DFT results

crystal	system	functional	remark	0 K thermochemical threshold energy [eV]
formation of the Mn(OH)₂⁺/O⁻ ion pair in electron collisions with free MnO(OH)₂ molecules	-	CCSD(T)//ωB97X-D3(BJ)	not checked against measurements; some of this molecule's thresholds have a large triples correction; spin-contaminated	11.09
electron-attachment-induced fragmentation of vapor-phase InBr₂I into InBr₂⁻ and neutral I	-	PBE0-D3(BJ)//ωB97X-D3(BJ)	not checked against measurements	-0.64
gas-phase SbH₂⁺ production via e⁻ + SbH₂(SH) → SbH₂⁺ + SH + 2e⁻	-	CCSD(T)//ωB97X-D3(BJ)	not checked against measurements	11.06
gas-phase dissociative ionization e⁻ + Ni(dmap)2 → Ni(dmap) + dmap⁺ (rearranged) + 2 e⁻	dmap: 1-dimethylamino-2-propoxo	PBE0-D3(BJ)//ωB97X-D3(BJ)	not checked against measurements	9.22
gas-phase dissociative electron attachment e⁻ + TiF2(NMe2) → TiF(NMe2)⁻ + F	-	CCSD(T)//ωB97X-D3(BJ)	not checked against measurements; spin-contaminated	6.00
gas-phase dissociative electron attachment e⁻ + ZnEt(NHtBu) → ZnEt + NHtBu⁻	-	ωB97M-V//ωB97X-D3(BJ)	not checked against measurements	2.59
polar dissociation of an isolated SnCl₂(CO) molecule to SnCl₂⁻ and CO⁺ by electron impact	-	ωB97M-V//ωB97X-D3(BJ)	not checked against measurements	12.79
the gas-phase dissociative electron attachment e⁻ + PtOF → PtF + O⁻	-	PBE0-D3(BJ)//ωB97X-D3(BJ)	not checked against measurements; a ground state's spin is unsure	3.02
gas-phase dissociative ionization e⁻ + Mo(O)EtCl → MoEtCl + O⁺ + 2 e⁻	-	PBE0-D3(BJ)//ωB97X-D3(BJ)	not checked against measurements; a ground state's spin is unsure	19.82
the gas-phase dissociative electron attachment e⁻ + PCl2(OiPr) → PCl(OiPr)⁻ + Cl	-	ωB97M-V//ωB97X-D3(BJ)	not checked against measurements	2.53
gas-phase ion-pair formation e⁻ + TiH(NHMe)3 → Ti(NHMe)3⁺ + H⁻ + e⁻	-	ωB97M-V//ωB97X-D3(BJ)	not checked against measurements	7.85
gas-phase dissociative ionization e⁻ + SnH3Ph → SnH2Ph + H⁺ + 2 e⁻	-	r2SCAN-D4//ωB97X-D3(BJ)	not checked against measurements	16.65
reaction MoO₂Cl(NH₂)(g) + e⁻ → MoO₂Cl⁻(g) + NH₂(g)	-	CCSD(T)//ωB97X-D3(BJ)	not checked against measurements; some of this molecule's thresholds have a large triples correction; a ground state's spin is unsure	1.52
electron-attachment-induced fragmentation of vapor-phase SiOFBr into SiFBr⁻ and neutral O	-	B2GP-PLYP-D3(BJ)//ωB97X-D3(BJ)	not checked against measurements	4.49
AlCl + H⁻ channel of DEA to gaseous AlHCl	-	ωB97M-V//ωB97X-D3(BJ)	not checked against measurements	0.58
fragmentation of gaseous SiF₂(OH)₂ into SiF₂(OH) and OH⁻ upon electron capture	-	r2SCAN-D4//ωB97X-D3(BJ)	not checked against measurements	4.05
the gas-phase ion-pair formation e⁻ + GaMe(NCO) → Ga(NCO)⁻ + CH3⁺ + e⁻	-	ωB97M-V//ωB97X-D3(BJ)	not checked against measurements	10.33
the gas-phase dissociative ionization e⁻ + SbFCl → SbCl + F⁺ + 2 e⁻	-	CCSD(T)//ωB97X-D3(BJ)	not checked against measurements	21.68
gas-phase dissociative electron attachment e⁻ + Ru(allyl)I → RuI + allyl⁻	-	ωB97M-V//ωB97X-D3(BJ)	not checked against measurements	2.45
reaction TiCl(OH)(g) + e⁻ → TiCl⁻(g) + OH(g)	-	r2SCAN-D4//ωB97X-D3(BJ)	not checked against measurements	4.29
gas-phase YCl₃⁺ production via e⁻ + YCl₃(CO) → YCl₃⁺ + CO + 2e⁻	-	B2GP-PLYP-D3(BJ)//ωB97X-D3(BJ)	not checked against measurements	11.27
the gas-phase dissociative ionization e⁻ + GeH3(SMe) → GeH3 + SMe⁺ + 2 e⁻	-	B2GP-PLYP-D3(BJ)//ωB97X-D3(BJ)	not checked against measurements	12.28
formation of the MoH⁺/H⁻ ion pair in electron collisions with free MoH₂ molecules	-	ωB97M-V//ωB97X-D3(BJ)	not checked against measurements	9.16
gas-phase MoH(CO)₃⁺ production via e⁻ + MoH(CO)₄ → MoH(CO)₃⁺ + CO + 2e⁻	-	ωB97M-V//ωB97X-D3(BJ)	not checked against measurements	8.50